First-principles data

crystal & symmetry & case & theory & remark & result \\
\hline
Ni(CH$_2$CHCH$_2$)$_2$* + H* -> Ni(CH$_2$CHCH$_2$)* + CH$_3$CHCH$_2$* step on the Al-terminated Ni$_2$Al$_3$(10$\bar{1}$1) slab & - & - & harmonic transition-state theory on RPBE//rev-vdW-DF2 & a lower path, on which other bonds change too, may exist; an earlier saddle may be higher & base-10 logarithm of the per-site forward rate constant in s⁻¹ at 200 °C and unit coverages -1.3; base-10 logarithm of the per-site forward rate constant in s⁻¹ at 300 °C and unit coverages 1.2; base-10 logarithm of the per-site forward rate constant in s⁻¹ at 400 °C and unit coverages 2.9; log10(k$_{rev}$/s⁻¹) at 300 °C, per site at unit coverages -6.4 \\
amorphous In-Ga-Zn oxide (In:Ga:Zn = 1:4:1) & - & O atom (bonded to 3 Ga; 2.78 Å from the defect) at an O vacancy holding one H (charge +1; as H on metal; the missing O was bonded to 1 In and 2 Ga; nearest metals Ga at 2.1 Å, In at 2.5 Å, Ga at 2.6 Å, Ga at 3.2 Å and Ga at 3.4 Å) & HSE06 on r²SCAN geometries & such values missed their lab check; a learned potential made the glass & nuclear quadrupole coupling constant C_Q of ¹⁷O 4.30 MHz \\
amorphous indium gallium zinc oxide with an atomic ratio of In:Ga:Zn = 1:1:2 & - & O atom (bonded to 1 In, 1 Ga and 2 Zn; 3.56 Å from the defect) at interstitial H (charge -1; as a hydroxyl; nearest metals Zn at 2.4 Å, In at 2.6 Å, In at 2.7 Å, Ga at 2.9 Å and Zn at 2.9 Å) & HSE06 on r²SCAN geometries & such values missed their lab check; a learned potential made the glass; it may ionize in a larger cell; metals trap two of the electrons, and in HSE06 such forms are almost never as stable as charge +1; includes a lasting rearrangement of the glass & nuclear quadrupole coupling constant C_Q of ¹⁷O -1.75 MHz \\
cubic Rh (metallic rhodium) & Fm$\bar{3}$m & Ta randomly substituted for Rh, 5.8 per 100 lattice sites & PBEsol & - & density of states at the Fermi level 1.2 states/(eV atom) \\
clean Si(001)-2×1 & - & reaction C (second layer) + Si (top layer) → C (top layer) + Si (second layer) (direct exchange between the top two layers; the two bonded atoms swap places directly, with no adatom or vacancy to help), 2.36 nm² cell & HSE06-D3(BJ)//r²SCAN+rVV10 & not checked against measurements; a bare dimer is flat rather than buckled in some state; a structure isn't fully relaxed; its electronic state is in doubt; the reference surface relaxed to a lower form & reaction barrier, largest energy increase from a minimum to a saddle 2.01 eV; ΔE‡_rev, largest rise from a minimum to a saddle 2.49 eV \\
the reaction SiH4* → SiH3* + H* on Co/Si-terminated CoSi(100) precovered with 1.9 (EtCp) per nm² & - & 1.56 nm² cell & rev-vdW-DF2 & this method missed its lab check on clean surfaces' barriers; the saddle has no imaginary mode on a rigid slab; the saddle is mainly another motion than the bond's breaking & reverse activation barrier from the separately adsorbed products 0.44 eV; E$_a$,app (from the gas-phase reactant) -1.11 eV \\
hydroxylated m-HfO$_2$($\bar{1}$11) surface (OH coverage: 2.3 nm⁻² terminal, 2.3 nm⁻² bridging) & - & band of the symmetric Mo-F stretch of F bonded to Mo (one mode per cell) at the reacting site after the step O-H* + MoF6 → O-MoF5* + HF, 1.3 nm² cell & rev-vdW-DF2 & other bonds also changed, which the equation doesn't show; the product may have lower forms & mean bond length ⟨r⟩ of the stretching bonds 1.855 Å \\
amorphous In-Ga-Zn oxide (In:Ga:Zn = 3:1:1) & - & O atom (of a hydroxyl; neighbours Ga at 1.88 Å (which has 4 O), Zn at 2.15 Å (5 O), In at 2.32 Å (6 O); H at 1.023 Å; 1.02 Å from the defect) at interstitial H (charge +1; as a hydroxyl; nearest metals In at 2.5 Å, Ga at 2.6 Å, Zn at 2.6 Å, In at 2.6 Å and In at 2.7 Å) & r²SCAN & not checked against measurements; a learned potential made the glass; without the cell's charged background, about 0.2 eV higher per unit of positive charge; with the core hole its sign may differ & initial-state O 1s core-level shift (CLS) from the mean O binding energy in the defect-free film 0.57 eV; initial-state chemical shift of the O 1s XPS binding energy from the same atom's defect-free value 0.73 eV \\
otherwise H-terminated Ge(001)-2×1 & - & band of the scissor of BH2 bonded to two Ge (one mode per cell) at the reacting site after the step B2H6(g) → BH3* + BH3(g) (at the two atoms of one dimer (bare Ge and bare Ge)), 2.6 nm² cell & PBEsol & not checked against measurements; the product may have lower forms; rough, from few k-points & total in-plane IR intensity per cell (both components added) 0.9 km/mol \\
perovskite SrTiO3 with 4 Ca for Sr in 8 formula units & - & one quasi-random cell, (111) film clamped to the lattice of SrRuO3, space group P1 & DD-PBE0 on r²SCAN+rVV10 geometries & not checked against measurements & theoretical bandgap 3.6 eV \\
OH-terminated amorphous InGaZnO$_4$ (6.9 OH/nm²) & - & reaction O-H* + O-WCl4* → (O)2WCl3* + HCl (later ligand exchange; following O-H* + WCl5 → O-WCl4* + HCl; the grafted W is bonded to one O and one OH of the surface), 1.16 nm² cell & HSE06-D3(BJ)//r²SCAN+rVV10 & r2SCAN+rVV10 missed its lab check on barriers; its electronic state is in doubt; may be largely strain; one patch of a glass that a learned potential made; other bonds change too; the initial surface has a lower form; the reference surface relaxed to a lower form; the saddle covers only part of the step; the starting fragment isn't quite the equation's & activation energy 0.45 eV \\
amorphous Ga-Zn mixed oxide with a molar Ga-to-Zn ratio of 2:1 & - & Zn atom (bonded to 4 O; 3.35 Å from the defect) at interstitial H (charge -1; as a hydroxyl; nearest metals Ga at 2.4 Å, Zn at 2.7 Å, Ga at 2.8 Å, Ga at 3.0 Å and Ga at 3.0 Å) & LAK on r²SCAN geometries & such values missed their lab check; a learned potential made the glass; metals trap two of the electrons; the sign means little, as η is near 1 & ⁶⁷Zn quadrupolar coupling constant C_Q 16.7 MHz \\
the gas-phase ligand exchange W((CH3)3CN)2(N(CH3)2)2 + AlH3 → WH((CH3)3CN)2(N(CH3)2) + AlH2(N(CH3)2) & - & - & r²SCAN-D4//ωB97X-D3(BJ) & not checked against measurements & ΔH$_{rxn}$ at 298 K -34.6 kJ/mol \\
V interstitial in a-Ta$_{50}$Si$_{20}$N$_{30}$ & - & relaxed from the largest voids, mean over sites & r²SCAN & this method missed its lab check; a learned potential made the glass; single hops understate the barrier to diffusion & min E$_m$ (single hop) 1.55 eV \\
reaction Ir(acac)(CO)2* + O* → Ir(acac)(CO)* + CO2* on Ir(100) & - & acac: acetylacetonate & rev-vdW-DF2 & this method missed its lab check; only an estimate, as no saddle converged & barrier height from the separately adsorbed reactants 1.15 eV \\
amorphous In-Ga oxide (In:Ga = 1:1) & - & In atom (bonded to 5 O at 2.06 to 2.29 Å), defect-free, quenched sample 8 & r²SCAN & such values missed their lab check, which had only other elements; a learned potential made the glass & ¹¹⁵In C_Q -159 MHz; asymmetry parameter η of the electric field gradient tensor 0.58 \\